PBEsol ΔSCF on r²SCAN+rVV10 geometries run on amorphous HfO₂ surface with F at an areal density of 6.7 atoms/nm², surface Hf atom (bonded to 3 O and 3 F, and to Br of the adsorbate; 2.7 Å below the adsorbate-free surface's top heavy atom) beside intact adsorbed HBr, coverage = 0.84/nm2 (remark: its lab check passed, but had no case like this; one small patch, and a learned potential made the glass; the surface is metastable, as it has a lower form; its calibration, in a metal, may not carry over; at best metastable, as a reacted form is lower; a bond of the surface opens; less sure for a transition metal in a compound) finished: E_B(Hf 4f7/2) (adsorbate-free surface E_vac = 0, calibrated to one experimental line) = 22.19 eV